formula, functional, closest atomic contact across the interface [Å], interface dipole potential step ΔV [eV]
Cmcm NiB(010) on Fm-3m MgO(100), r²SCAN+rVV10, 2.16, 2.23
Pm-3m PrB6(111) on P63/m Si3N4(10-10), r²SCAN+rVV10, 1.54, -1.33
"Im-3m Fe(110) on R-3m CdCl2(0001), fit 2", r²SCAN+rVV10, 2.41, 0.528
R-3m PdCoO2(01-12) on R32 Ga7Te10(01-12), r²SCAN+rVV10, 1.93, 0.370
"NaBr(100) [Fm-3m] covered by Pt(111) [Fm-3m], coincidence cell 2", r²SCAN+rVV10, 2.75, 1.66
BaF2(110) [Fm-3m] covered by LaMg3(110) [Fm-3m], r²SCAN+rVV10, 2.05, 2.82
"PbCl2(001) [Pnma] covered by Pt(110) [Fm-3m], coincidence cell 2", r²SCAN+rVV10, 2.35, 1.17
InSbS3(001) [Pnma] covered by Al(100) [Fm-3m], r²SCAN+rVV10, 2.26, -0.830